DFT results

monoclinic CuGeF6 (space group P2_1/c) / DFT (r2SCAN) / density of states effective mass for electrons: 8.1 mₑ / conduction band effective density of states N_c at 300 K: 5.8e+20 per cm³ / E(next same-spin CB) − E(lowest CB): 0.00 eV / energy separation to the opposite-spin conduction band minimum: 2.82 eV / hole eff. mass: 13 mₑ / hole DOS effective mass: 6.9 mₑ
Tl3Ho3PaS8 (space group R-3m) / r²SCAN+rVV10 / density of states effective mass for electrons: 3.3 mₑ / conduction band effective density of states N_c at 300 K: 1.5e+20 per cm³ / E(next same-spin CB) − E(lowest CB): 0.02 eV / hole eff. mass: 42 mₑ / hole DOS effective mass: 13 mₑ / N_V (300 K): 1.1e+21 per cm³
Cs5AlH8 (space group I-4) / r²SCAN+rVV10 / density of states effective mass for electrons: 2.6 mₑ / conduction band effective density of states N_c at 300 K: 1e+20 per cm³ / energy difference between the first and second conduction bands: 0.38 eV / hole eff. mass: 8.5 mₑ / hole DOS effective mass: 13 mₑ / N_V (300 K): 1.2e+21 per cm³
monoclinic K2LaYS4 (space group P2/m) / r²SCAN+rVV10 / density of states effective mass for electrons: 0.92 mₑ / conduction band effective density of states N_c at 300 K: 2.2e+19 per cm³ / energy difference between the first and second conduction bands: 0.07 eV / hole eff. mass: 1.1 mₑ / hole DOS effective mass: 1.6 mₑ / N_V (300 K): 5e+19 per cm³
monoclinic MnInTiSe3 (space group P2_1/m) / DFT (r2SCAN) / density of states effective mass for electrons: 3.2 mₑ / conduction band effective density of states N_c at 300 K: 1.5e+20 per cm³ / E(next same-spin CB) − E(lowest CB): 0.00 eV / hole eff. mass: 1.4 mₑ / hole DOS effective mass: 2.6 mₑ / N_V (300 K): 1.1e+20 per cm³
orthorhombic Tl5SbO5 (space group Cmc2_1) / DFT (r2SCAN) / density of states effective mass for electrons: 0.95 mₑ / conduction band effective density of states N_c at 300 K: 2.3e+19 per cm³ / energy difference between the first and second conduction bands: 0.04 eV / hole eff. mass: 2.4 mₑ / hole DOS effective mass: 3.0 mₑ / N_V (300 K): 1.3e+20 per cm³
NbVMoO6 (space group C2/c) / r²SCAN+U / density of states effective mass for electrons: 0.88 mₑ / conduction band effective density of states N_c at 300 K: 2.1e+19 per cm³ / E(next same-spin CB) − E(lowest CB): 0.51 eV / energy separation to the opposite-spin conduction band minimum: 1.05 eV / hole eff. mass: 3.0 mₑ / hole DOS effective mass: 3.3 mₑ
triclinic AgAlSi3O8 (space group P-1) / DFT (r2SCAN) / density of states effective mass for electrons: 0.54 mₑ / conduction band effective density of states N_c at 300 K: 1e+19 per cm³ / energy difference between the first and second conduction bands: 2.04 eV / hole eff. mass: 22 mₑ / hole DOS effective mass: 15 mₑ / N_V (300 K): 1.5e+21 per cm³
monoclinic C16H12O2S2 (space group P2_1/c) / r²SCAN+rVV10 / density of states effective mass for electrons: 9.1 mₑ / conduction band effective density of states N_c at 300 K: 6.9e+20 per cm³ / energy difference between the first and second conduction bands: 0.00 eV / hole eff. mass: 6.2 mₑ / hole DOS effective mass: 6.9 mₑ / N_V (300 K): 4.6e+20 per cm³
B-holmia / DFT (r2SCAN) / density of states effective mass for electrons: 1.1 mₑ / conduction band effective density of states N_c at 300 K: 2.8e+19 per cm³ / energy difference between the first and second conduction bands: 0.72 eV / hole eff. mass: 3.1 mₑ / hole DOS effective mass: 3.9 mₑ / N_V (300 K): 2e+20 per cm³
rhombohedral CoFe5(PO4)6 (space group R3) / r²SCAN+U / density of states effective mass for electrons: 18 mₑ / conduction band effective density of states N_c at 300 K: 2e+21 per cm³ / E(next same-spin CB) − E(lowest CB): 0.00 eV / energy separation to the opposite-spin conduction band minimum: 0.30 eV / hole eff. mass: 4.5 mₑ / hole DOS effective mass: 4.9 mₑ
hexagonal La3AgSnS7 (space group P6_3) / DFT (r2SCAN) / density of states effective mass for electrons: 3.1 mₑ / conduction band effective density of states N_c at 300 K: 1.3e+20 per cm³ / energy difference between the first and second conduction bands: 0.12 eV / hole eff. mass: 1.4 mₑ / hole DOS effective mass: 2.3 mₑ / N_V (300 K): 8.5e+19 per cm³